First-principles data

When silicon at the Σ9 (114)[1-10] symmetric tilt grain boundary in bcc tungsten (replacing tungsten 1.4 Å from the grain-boundary plane, one solute atom for every 0.85 nm²) is calculated with DFT (r2SCAN) (remark: this method missed its lab check), the solute segregation energy, referenced to a substitutional site in bulk W (negative values favour segregation) is -0.72 eV.